Crystal & Symmetry & Case & Theory & Remark & Result & experimental value \\
\hline
ordered YTe$_{0.2}$Se$_{0.8}$ & #12 & - & G₀W₀@r2SCAN & - & lifetime of electrons at 2 eV by G0W0 4.2 fs; inelastic mean free path of electrons at 2 eV by G0W0 1.7 nm; inelastic mean free path of electrons at 5 eV by G0W0 0.6 nm; lifetime of holes at 2 eV by G0W0 2.5 fs; inelastic mean free path of holes at 2 eV by G0W0 1.04 nm & - \\
Na2Ca2TeO6 & C2/m & - & DFT-r2SCAN & - & electronic permittivity by r2SCAN 2.87 & - \\
zinc-blende InAs & F-43m & (311) surface & r2SCAN+rVV10 & - & surface energy 0.8 J/m2 & InAs (F-43m): surface energy 0.43 J/m² (single crystal, (110) face, indentation) \\
Cs$_{3}$TlS$_{2}$O$_{8}$ & #164 & - & DFT-r2SCAN & - & density 4.72 g/cm³; energy above competing phases 20 meV/atom; cohesive energy 4.17 eV/atom & - \\
Ga$_{10}$CaO$_{16}$ & #160 & - & DFT-r2SCAN & - & lattice thermal conductivity in its best direction at 300 K by the Boltzmann equation in r2SCAN 5.32 W/(m K) & - \\
BiSc3O7 & Cmcm & - & DFT-HSE06 & - & calculated band gap 3.4 eV & - \\
perovskite InBiO$_{3}$ & #33 & - & DFT-HSE06 & - & calculated least direct gap 4.31 eV; calculated band gap with spin-orbit coupling 3.75 eV & - \\
wurtzite-stannite MgCu$_{2}$SiSe$_{4}$ & - & - & strained cells' stresses (r2SCAN+rVV10) & - & longitudinal modulus, as AMSET was given it 101 GPa & - \\
ZnNiGeO4 & P4122 & - & r2SCAN+U & - & free path beyond which half of the heat is carried at 300 K by the Boltzmann equation in r2SCAN+U 179.8 nm; share of the heat-carrying phonons' scattering that is by four-phonon collisions at 300 K by the Boltzmann equation in r2SCAN+U 2.9 %; rise in the lattice thermal conductivity in r2SCAN+U at 300 K with one isotope of each element 2.42 % & - \\
Cu2Ga2TeSe3 & C2 & (11-1) surface & DFT-r2SCAN & - & surface energy 0.4 J/m2 & - \\
Hf$_{3}$SrN$_{4}$ & #166 & - & DFT-r2SCAN & - & formation energy -1.8 eV/atom & - \\
Be$_{3}$BaO$_{4}$ & #190 & - & r2SCAN, on the structure from HSE06 & - & electronic permittivity in r2SCAN 3.19 & - \\
Ir$_{7}$Fe & #225 & - & DFT-r2SCAN & - & volume 14 Å³/atom & - \\
Fe2(C2O4)(HPO4)2·4H2O & P21/c & - & r2SCAN+U & - & formation energy -1.5 eV/atom & - \\
AlCaGeH & #129 & - & DFT-HSE06 & - & calculated band gap 0.1 eV & - \\
Ni$_{2}$Sc$_{6}$N & #14 & - & DFT-r2SCAN & - & volume 18 Å³/atom & - \\
stannite-type GaZn$_{2}$CuSe$_{4}$ & - & - & strained cells' stresses (r2SCAN+rVV10) & - & longitudinal modulus, as AMSET was given it 112 GPa & - \\
GaSc$_{3}$S$_{6}$ & #146 & - & DFT-HSE06 & - & calculated band gap 2.1 eV & - \\
Re$_{2}$Nb$_{3}$C & #213 & - & DFT-r2SCAN & - & density 12.30 g/cm³; energy above competing phases 212 meV/atom; cohesive energy 7.26 eV/atom; states at Fermi level 1.06 per eV per atom & - \\
SrPd4Sb2 & P42/mnm & - & r2SCAN+rVV10 & - & calculated band gap 0.0 eV & - \\
Nb$_{8}$La$_{3}$O$_{24}$ & #12 & - & r2SCAN, from the Fermi surface & - & mean plasma frequency 1.89 eV & - \\
MgF$_{2}$ & #60 & - & DFT-HSE06 & - & calculated least direct gap 9.66 eV & MgF2 (P42/mnm): band gap 12.2 eV \\
WHo$_{3}$O$_{7}$ & #20 & - & r2SCAN+U & 4f moments left out; the magnetic order is undecided & magnetic moment 0.1 μB/atom & - \\
B-type Lu$_{2}$O$_{3}$ & - & - & DFT-r2SCAN & - & lattice thermal conductivity in its best direction at 300 K by the Boltzmann equation in r2SCAN 6.14 W/(m K) & - \\
CaAs$_{2}$O$_{6}$(10$\bar{1}$2) surface & #162 & - & DFT-r2SCAN & - & surface energy 0.9 J/m2 & - \\
Mo$_{3}$AlMgLiO$_{12}$ & #148 & - & DFT-HSE06 & - & calculated least direct gap 5.60 eV; calculated band gap with spin-orbit coupling 5.50 eV; density 3.36 g/cm³; energy above competing phases 5 meV/atom & - \\
Dy2MgTiO6 & P21/c & - & PBE0, of the electrons alone, at long wavelengths & - & birefringence 0.046; refractive index 2.048 & - \\
NiMg$_{4}$Li$_{3}$(001) surface & #123 & - & DFT-r2SCAN & - & surface energy 0.6 J/m2 & - \\
Mg2CdTe3 & Imm2 & temperature: 300 & r2SCAN+rVV10 & - & lattice thermal conductivity in its best direction at 300 K by the Boltzmann equation in r2SCAN 6.17 W/(m K); mean lattice thermal conductivity with one isotope of each element at 300 K by the Boltzmann equation in r2SCAN 5.52 W/(m K); share of the heat-carrying phonons' scattering that is by four-phonon collisions at 300 K by the Boltzmann equation in r2SCAN 20.0 %; free path beyond which half of the heat is carried at 300 K by the Boltzmann equation in r2SCAN 143.1 nm; lattice thermal conductivity along a at 300 K by the Boltzmann equation in r2SCAN 6.17 W/(m K); lattice thermal conductivity along b at 300 K by the Boltzmann equation in r2SCAN 4.99 W/(m K) & - \\
Ga$_{3}$Zn$_{3}$Sc$_{2}$ & #47 & - & DFT-r2SCAN & - & volume 16 Å³/atom & - \\
SnCdCu$_{2}$SeS$_{3}$ & #8 & temperature: 300, mass of: Sn, mass: 27.0 & Boltzmann equation in the hybrid HSE06, with Sn's mass set to 27 & - & mean lattice thermal conductivity at 300 K by the Boltzmann equation in HSE06, with one element's mass changed 4.38 W/(m K); lattice thermal conductivity in its best direction at 300 K by the Boltzmann equation in HSE06, with one element's mass changed 4.88 W/(m K); lattice thermal conductivity in its worst direction at 300 K by the Boltzmann equation in HSE06, with one element's mass changed 4.09 W/(m K); ratio of the best direction's lattice thermal conductivity to the worst's at 300 K by the Boltzmann equation in HSE06, with one element's mass changed 1.20; mean lattice thermal conductivity with one isotope of each element at 300 K by the Boltzmann equation in HSE06, with one element's mass changed 4.44 W/(m K); mean width of the phonons, as a share of their frequency, at 300 K by the Boltzmann equation in HSE06, with one element's mass changed 3.63 % & - \\
Cu$_{2}$BaAs$_{4}$ & #70 & - & DFT-r2SCAN & - & magnetic moment 0.0 μB/atom & - \\